First-principles data

- ZrGe [Fm-3m]: DFT-LDA N(E) within ~0.2 eV of E_F 0.247 states/eV per atom, average Fermi velocity 4.767 10⁵ m/s